DFT results

* orthorhombic Ca-Ag-In compound CaAg2In3 (Immm): r²SCAN field gradient Vzz (Ca) 1.38 ×10²¹ V/m², field gradient's asymmetry (Ca) 0.03, quadrupole coupling size (Ca) 1.36 MHz, highest NQR line (Ca) 0.292 MHz